Calculated properties

compound; case; method; remark; result
Pca2_1 ZrO₂ (111) slab in vacuum (5 cation layers); polar axis along c, 3 H₂O adsorbed on each surface per 46 Å² cell; r2SCAN+rVV10; not checked against measurements; "effective coordination number (ECoN) of cation layer 1 from the positive polar face 6.2; effective coordination number (ECoN) of cation layer 2 from the positive polar face 6.4; effective coordination number (ECoN) of cation layer 3 from the positive polar face 6.5; effective coordination number (ECoN) of cation layer 4 from the positive polar face 6.5; effective coordination number (ECoN) of cation layer 5 from the positive polar face 6.5"
m-HfO₂ (110) slab in vacuum (P21/c, 8 cation layers); uncapped, biaxial strain: -3%; r2SCAN+rVV10; not checked against measurements; "effective coordination number in cation layer 1 from the surface, averaged over both faces 5.4; effective coordination number in cation layer 2 from the surface, averaged over both faces 6.6; effective coordination number in cation layer 3 from the surface, averaged over both faces 6.8; effective coordination number in cation layer 4 from the surface, averaged over both faces 6.8"